DFT (LDA) predicts that WCrSi4 (tungsten chromium silicide) (Cmmm) (+0.8% biaxial strain in the (001) plane) has a distance from Si to its farthest first-shell neighbor of 2.613 Å and a strain perpendicular to the (001) plane of -0.285 %. DFT-PBEsol predicts that SnGe4Si (Imm2) (+1% biaxial strain in the (001) plane) has a distance from Si to its farthest first-shell neighbor of 2.573 Å and a strain perpendicular to the (001) plane of -0.842 %. DFT-PBE predicts that Pt3NiSi4 (Pm) (-1% biaxial strain in the (001) plane) has a distance from Si to its farthest first-shell neighbor of 2.718 Å and a strain perpendicular to the (001) plane of 1.001 %. DFT-PBEsol predicts that Zr2VRu3Si3 (Amm2) (+4.5% uniaxial strain along [001]) has a distance from Si to its farthest first-shell neighbor of 2.787 Å and an average strain perpendicular to the loading direction of -1.518 %.